With rev-vdW-DF2, we obtain for clean C54-TiSi$_{2}$(001) with adsorbed ClF$_{3}$ (coverage 0.64 per nm², reacted: split into Cl (on Ti) and 3 × F (on Ti), 3 Cl-F bonds opened) (remark: the thin slab distorts; the surface is metastable, as it has a lower form) a shortest bond length between an Cl atom of the adsorbate and an Ti atom of the surface of 2.25 angstrom. Calculations on atomic Cl adsorbed on TiN(111), with a full layer of O in the places of the next N, and H on one O in three (1.08/nm² coverage) with rev-vdW-DF2 (remark: an idealized termination; a bond of the surface opens) yield a shortest bond length between an Cl atom of the adsorbate and an Ti atom of the surface of 2.23 angstrom.